{"compound": "amorphous InGaZnO4 with 6.9 OH per nm²", "system": "N atom (bonded to 3 Si; accepting an H bond from O) of intact adsorbed trisilylamine, coverage 0.86 per nm²", "method": "r²SCAN on r²SCAN+rVV10 geometries", "remark": "one small patch, and a learned potential made the glass; the surface is metastable, as it has a lower form; at best metastable, as a reacted form is lower", "Bader atomic charge q(N) in the electronic ground state [e]": -2.28, "Bader charge of N with the core hole (hole charge included) [e]": -1.72, "ΔN_Bader of the adsorbate (core-hole state minus ground state, overestimates charge transfer)": 0.14}
{"compound": "bixbyite In2O3", "space_group": "Ia-3", "system": "N on O's site, charge 0, C1 symmetry, local vibrational mode: the only one, mainly a stretch of In-N", "method": "PBEsol at r²SCAN's lattice", "remark": "its lab check passed, but had no case like this; may lie within the host's longitudinal optical band", "harmonic vibrational wavenumber [cm^-1]": 621}
{"compound": "bare CoSi₂(111) slab whose topmost trilayer is Si–Co–Si", "system": "surface Si atom (bonded to 3 Co and 3 Si, and to C of the adsorbate; level with the adsorbate-free surface's top heavy atom) beside reacted AlMe2(OiPr) (split into C4H10AlO (on Co and Si) and CH3 (on Si)), adsorbate coverage of 0.91 per nm²", "method": "r²SCAN+rVV10", "remark": "other products may be lower", "shortest Si-Co bond distance [Å]": 2.32, "largest bonded Si–Co distance [Å]": 2.33, "minimum bond distance r_min(Si–Si) [Å]": 2.57, "length of the longest silicon–silicon bond [Å]": 2.59, "interatomic distance of the Si-C bond (substrate to adsorbate) [Å]": 1.89}
{"compound": "α-Al₂O₃", "system": "iridium atom occupying an aluminum lattice site, net magnetization 2 μB (q = +2), 1 μB (q = +1)", "method": "hybrid DFT (HSE06)", "remark": "such barriers missed their lab check, and real ones can be far lower", "ΔE_b for h⁺ capture (Marcus), initial charge state +1 [eV]": 0.00}
{"compound": "In3AlAs4", "space_group": "P-43m", "system": "Ni on In's site, an ordered alloy", "method": "hybrid DFT (HSE06)", "remark": "this method missed its lab check", "maximum stable charge state [e]": 0.00, "lower limit of the stable charge states [e]": -1}
{"compound": "amorphous Ga-Zn oxide (Ga:Zn = 2:1)", "system": "O atom (of a hydroxyl; neighbours Ga at 1.91 Å (which has 4 O), Ga at 2.02 Å (4 O); H at 0.975 Å; 0.97 Å from the defect) at an O vacancy holding two H (charge +2; as one H on metal and a hydroxyl; the missing O was bonded to 3 Ga; nearest metals Ga at 1.6 Å, Ga at 2.0 Å, Ga at 2.7 Å, Ga at 3.4 Å and Ga at 3.4 Å)", "method": "DFT (r2SCAN)", "remark": "such values missed their lab check; a learned potential made the glass; includes a lasting rearrangement of the glass", "¹⁷O QCC (C_Q) [MHz]": -6.28, "EFG asymmetry parameter η": 0.60}
{"compound": "a-InGaZnO (In:Ga:Zn = 3:1:1)", "system": "O atom (neighbours In at 2.08 Å (which has 6 O), In at 2.17 Å (5 O), In at 2.18 Å (4 O); 2.82 Å from the defect) at an O vacancy (charge 0; the missing O was bonded to 3 In; nearest metals In at 1.9 Å, In at 1.9 Å, In at 2.0 Å, Ga at 3.5 Å and In at 3.8 Å), 1 eV line broadening, absolute energy scale set by the measured peak of ZnO", "method": "r²SCAN with half a core hole", "remark": "such values missed their lab check; a learned potential made the glass", "E_onset (O K-edge, σ = 0.25 Mb) [eV]": 529.86, "center of gravity of the O K-edge absorption from 528 to 548 eV [eV]": 538.19, "O K-edge XAS peak position (1st of 4 peaks) [eV]": 532.6, "O K-edge absorption peak energy (2nd of 4 peaks) [eV]": 535.0, "hν at O K-edge XAS peak 3 of 4 [eV]": 538.5, "oxygen K-edge absorption peak energy (4th of 4 peaks) [eV]": 541.9}
{"compound": "θ-TaN(0001), with a full layer of NH in the places of the next N", "method": "rev-vdW-DF2", "remark": "an idealized termination", "work function [eV]": 3.18}